evGW@r2SCAN gives HfZr2TiO8 in P-42m (-0.5% biaxial strain in the (100) plane) a computed band gap of 6.2 eV.
r²SCAN predicts that W2Ca3N6 in I4/mmm, tetragonal ((001) biaxial strain, ε = -2.4%) (remark: without LO-TO splitting) has a highest zone-center phonon of 924 cm-1.
r2SCAN+SOC gives Mo2TiSiC4 in P3m1, trigonal a density of states within about 0.2 eV of the Fermi level of 0.225 states/eV per atom.
PBEsol gives Cu3PtHg2 in P-3m1, trigonal a volume of 15 Å³/atom.